Computed values

Crystal & Space group & Method & Result \\
\hline
BaMgAgZn2 & Imm2 & r²SCAN & absorption of a small sphere in water (400 to 700 nm) 24 μm²/μm³; absorption of a small sphere in water (700 to 1350 nm) 3.4 μm²/μm³ \\
As1 Nb1 Rh1 & No. 62 & r²SCAN & interband ε2 (3 eV) 20; interband ε2 (5 eV) 9.8 \\
FeNi3 & R-3m & r²SCAN & states at the Fermi level 0.86 per eV per atom \\
Br4 Cu2 Fe1 & No. 121 & r2SCAN+U+rVV10 & site moments (Cu) 0.05 μB; site moments (Fe) 3.49 μB; site moments (Br) 0.04 μB \\
Ag4Au3Sn & Immm & r²SCAN & formation energy -0.01 eV per atom \\
Cl6 In1 Sc1 & No. 5 & r2SCAN+rVV10 shifted to the HSE06 gap & onset of direct absorption at 1 per μm 4.95 eV; calculated onset above band gap 0.11 eV; onset of direct absorption at 10 per μm 5.03 eV; direct absorption at 589 nm 0.00 per μm; efficiency of an ideal solar cell 0.5 μm thick by direct absorption 0.0 % \\
TlMnRuO6 & P312 & r2SCAN shifted to the HSE06 gap & refractive index at 589 nm (across c) 3.64; refractive index at 589 nm (along c) 3.27 \\
CaAl2P2 & P63/mmc & HSE06 & calculated band gap 0.85 eV \\
Eu1 N4 P1 Zn2 & No. 121 & r²SCAN & magnetic moment 0.75 μB per atom \\
B2 Fe2 Gd1 & No. 139 & r²SCAN & colour CIELAB (L*) 73; colour CIELAB (a*) 5; colour CIELAB (b*) 1; colour CIELAB (C*) 5 \\
Y3P2Te & P63/mmc & r2SCAN+rVV10 & plasma frequency 3.12 eV; rms Fermi velocity 6.29 ×10⁵ m/s; resistivity times mean free path 32.0 ×10⁻¹⁶ Ω m²; lowest plasma frequency 0.53 eV; highest plasma frequency 3.80 eV; resistivity times mean free path along best axis 21.6 ×10⁻¹⁶ Ω m² \\
Ag4 Cu1 La5 & No. 123 & r²SCAN & states at the Fermi level per eV per atom of its element (La 5d) 1.05; states at the Fermi level per eV per atom of its element (La 4f) 0.12; states at the Fermi level per eV per atom of its element (Cu 3d) 0.12; states at the Fermi level per eV per atom of its element (Ag 4d) 0.066 \\
C1 N2 O3 Y6 & No. 12 & r²SCAN & elastic constant (C11) 308 GPa; elastic constant (C12) 81.8 GPa; elastic constant (C13) 87.1 GPa; elastic constant (C22) 309 GPa; elastic constant (C23) 87.6 GPa; elastic constant (C33) 280 GPa \\
Ga2 Ir2 Si1 & No. 164 & r²SCAN & wavelength (dip in reflectance) 570 nm; reflectance (dip in reflectance) 33 % \\
Ag3 Br2 F6 Hg1 & No. 12 & HSE06 & sizes of the largest moments within atomic spheres (Ag) 0.56 μB; sizes of the largest moments within atomic spheres (Br) 0.22 μB \\
Ru3 V2 W1 & No. 123 & r²SCAN & volume 13.8 Å³ per atom \\
Mg1 Y3 & No. 71 & r²SCAN & field gradient Vzz (Mg) 0.13 ×10²¹ V/m²; field gradient's asymmetry (Mg) 0.75; quadrupole coupling size (Mg) 0.646 MHz; highest NQR line (Mg) 0.178 MHz \\
Cu1 Li2 O7 P2 & No. 15 & r²SCAN & elastic constant (C46) 15.2 GPa \\
Cu2 Ni7 Rh2 & No. 2 & r²SCAN & resistivity times mean free path along worst axis 13.4 ×10⁻¹⁶ Ω m²; spin polarisation of current 64 % \\
Bi1 In1 Ni1 & No. 216 & r²SCAN & volume 21.6 Å³ per atom \\
KCo(SeO4)2 & C2/m & r2SCAN+U shifted to the HSE06 gap & refractive index at 589 nm (at 47° from a) 1.91; refractive index at 589 nm (at 41° from c) 1.91; refractive index at 589 nm (at 8° from b) 1.94 \\
Nb3 Sb2 Ti3 & No. 25 & r²SCAN & resistivity times mean free path along worst axis 15.6 ×10⁻¹⁶ Ω m² \\
Co1 Ge2 Ni9 & No. 123 & r²SCAN & magnetic moment 0.44 μB per atom \\
Sc2AgGe2 & P4/mbm & r²SCAN & states at the Fermi level per eV per atom of its element (Sc 3d) 0.85; states at the Fermi level per eV per atom of its element (Ag 4d) 0.096; states at the Fermi level per eV per atom of its element (Ge 4s) 0.014; states at the Fermi level per eV per atom of its element (Ge 4p) 0.22 \\